Computed values

At the vdW-DF level, tetragonal Co1 Ga2 Hg1 Sr1 [P4/mmm, #123] shows a density of states within about 0.2 eV of the Fermi level of 0.618 states/eV per atom.

According to DFT-PBEsol, hexagonal C2 Cr1 N2 Ti3 [P6̄m2, #187] has a density of states within about 0.2 eV of the Fermi level of 0.607 states/eV per atom, a spin polarisation near the Fermi level of 20.98 % and a largest spin moment on one atom of 0.327 μB.

According to DFT-r2SCAN, monoclinic Co1 Sb1 Zr2 [P2₁/m, #11] has a density of states within about 0.2 eV of the Fermi level of 0.680 states/eV per atom, a shear modulus (Hill average) of 62.65 GPa, a Young's modulus (Hill average) of 161.0 GPa, a Poisson's ratio (Hill average) of 0.285, a longitudinal speed of sound in a polycrystal of 5.226 km/s and a transverse speed of sound in a polycrystal of 2.867 km/s.

According to r²SCAN+rVV10, tetragonal Cu4 Ni3 Rh1 [I4/mmm, #139] (under 15 GPa pressure) has a density of states within about 0.2 eV of the Fermi level of 1.115 states/eV per atom, a spin polarisation near the Fermi level of -67.54 % and a largest spin moment on one atom of 0.643 μB.